clean Si(111)-2×2 with adatoms, band of the bend of SiH bonded to four Si (2 modes per cell) at the reacting site after the step Si2H6(g) → Si2H5* + H* (at an adatom and the nearest rest atom (bare Si and bare Si)), supercell cross-section 1.5 nm² by r2SCAN+rVV10 (remark: the product may have lower forms) -> harmonic wavenumber (intensity-weighted mean) 575 cm-1, harmonic wavenumber with D in place of H 422 cm-1
wurtzite ZnO [P63mc], vacancy of Zn next to interstitial H, charge -1, Cs symmetry, local vibrational mode: the 2nd highest of 5 found about its light atoms, a bend or wag of H across its bond to O by RPBE at r2SCAN's lattice (remark: further local modes may be missing) -> harmonic wavenumber 862 cm-1